Simulation summary

When Se on O's site in monoclinic HfO2 (P21/c) (on the O site with 4 Hf neighbours at a mean 2.20 Å, net spin 1 μB at charge +5 and 0 μB at charge +4) is calculated with DD-r2SCAN (remark: it has rearranged away from the named sites; one charge is never the lowest (negative U); an unsure charge correction; the host also self-traps holes; such barriers missed their lab check, and real ones can be far lower), the classical capture barrier from the configuration-coordinate curves (hole capture at charge +4) is 0.06 eV and the Marcus capture barrier (hole capture at charge +4) is 0.07 eV.

When a phosphorus atom occupying a silicon lattice site in beta-silicon nitride (net magnetization 0 μB (q = -1), 1 μB (q = -2)) is calculated with DFT-HSE06 (remark: it has rearranged away from the named sites; one charge is never the lowest (negative U); such barriers missed their lab check, and real ones can be far lower), the classical capture barrier from the configuration-coordinate curves (electron capture at charge -1) is 0.27 eV.